First-principles data

DFT-LDA predicts that a sheet of Sb2SeTe2 (space group R3m) (2 layers) has an average electron effective mass of 0.10 m₀.
optB88-vdW gives Mg6Zn2Te7Se (space group Imm2, orthorhombic) an average electron effective mass of 0.27 m₀.
r2SCAN+rVV10 predicts that Cs3KAg2SbBi (space group Pm, monoclinic) has an average electron effective mass of 0.24 m₀.
r²SCAN gives Ge2BiSb3Te8 (space group Pm, monoclinic) (remark: doubtful: the gap is so narrow that the bands may be inverted) an average electron effective mass of 0.14 m₀.
MS2 gives Ga4TeSeS2 (space group Cm, monoclinic) (remark: doubtful) an average electron effective mass of 0.41 m₀.
DFT-LDA predicts that Mg4ZrGeO8 (space group I-4, tetragonal) has an average electron effective mass of 0.38 m₀.
GGA-PBE predicts that YInScAlN4 (space group P2/m, monoclinic) (remark: doubtful) has an average electron effective mass of 0.50 m₀.
LAK gives lutetium tantalum niobium oxide (Lu2TaNbO8) (space group P2, monoclinic) an average electron effective mass of 4.03 m₀.
GGA-PBEsol gives WMoTe4 (space group C2/m) (remark: doubtful) an average electron effective mass of 0.46 m₀.
GFN1-xTB (tight binding) gives hafnium zirconium titanium oxide (HfZrTi6O16) (space group P1, triclinic) (remark: doubtful) an average electron effective mass of 3.93 m₀.
PBEsol+D3(BJ) predicts that magnesium cadmium indium oxide (MgCdIn4O8) (space group F-43m, cubic) has an average electron effective mass of 0.20 m₀.
PBE+D3(BJ) predicts that a 2D form of BiSbSeTe2 (space group R3m, rhombohedral) (3-layer) (remark: doubtful: the gap is so narrow that the bands may be inverted) has an average electron effective mass of 0.08 m₀.
rev-vdW-DF2 gives Cd3Br4Cl2 (space group P-1) an average electron effective mass of 0.29 m₀.
PBE+D3(BJ) predicts that a 2D form of 1T-SnSe2 (layer number N = 1) has an average electron effective mass of 0.33 m₀.
PBE+D3(BJ) gives a 2D form of 4H-SnS2 (space group P6_3mc, hexagonal) (4-layer) an average electron effective mass of 0.36 m₀.
mBJ predicts that Zr2SnGeO8 (space group I-42m, tetragonal) has an average electron effective mass of 0.59 m₀.
rVV10 predicts that 2H-WTe2 has an average electron effective mass of 0.45 m₀.
r²SCAN gives Cd3SSe2 (space group Cmc2_1, orthorhombic) an average electron effective mass of 0.11 m₀.
GGA-PBEsol gives chalcopyrite AgAlSe2 an average electron effective mass of 0.12 m₀.
r²SCAN gives Na4SiGeSO5 (space group Cm, monoclinic) an average electron effective mass of 0.45 m₀.
GGA-PBEsol predicts that YNbO4 (space group P21) has an average electron effective mass of 1.50 m₀.
GGA-PBE predicts that SiGe3N4O2 (space group P1) has an average electron effective mass of 0.37 m₀.
r²SCAN predicts that copper indium aluminum oxide (Cu2InAlO4) (space group Pnnm, orthorhombic) has an average electron effective mass of 0.55 m₀.
r²SCAN predicts that Ge3Sn3N8 (space group Pm) has an average electron effective mass of 0.17 m₀.
GGA-PBE predicts that Ag4SO (space group P-43m, cubic) has an average electron effective mass of 0.37 m₀.
r²SCAN predicts that Lu4S5O (space group C2, monoclinic) has an average electron effective mass of 0.79 m₀.
PBE+D3(BJ) gives Sb2Se3 (space group Pnma, orthorhombic) (remark: doubtful: the k-points may have missed a band edge, or a crossing of bands) an average electron effective mass of 0.50 m₀. In the lab, it shows an electron mass of 2.2 m_e.
r2SCAN+rVV10 gives a 2D form of Sb2Ge3O9 (space group P6_3/m, hexagonal) (layer number N = 1) an average electron effective mass of 5.75 m₀.
MS2 gives HfZrSiGeO8 (space group I-4m2, tetragonal) an average electron effective mass of 1.61 m₀.
LDA (VWN) predicts that rhombohedral Bi2Te3 (space group R-3m) has an average electron effective mass of 0.09 m₀. Measurements on Bi2Te3 (R-3m) find an electron mass of 0.58 m_e (tetradymite, density-of-states).
GGA-PBEsol gives SnGe2Si3N8 (space group Pm, monoclinic) an average electron effective mass of 0.35 m₀.
LAK predicts that ordered AlAs0.25P0.75 (space group P-43m, cubic) has an average electron effective mass of 0.32 m₀.